DFT results

When potassium on the aluminum site (K_Al) in Ga7AlAs8 (space group F-43m, no. 216) (alloy with ordered site occupancies) is calculated with HSE06, the distance from the K atom to its nearest neighbour, As (charge 0) is 2.82 Å, the displacement of the K atom from the lattice site (charge 0) is 1.10 Å, the distance from the K atom to its nearest neighbour, As (charge -1) is 2.80 Å, the displacement of the K atom from the lattice site (charge -1) is 1.02 Å, the distance from the K atom to its nearest neighbour, As (charge -2) is 2.87 Å and the displacement of the K atom from the lattice site (charge -2) is 0.98 Å.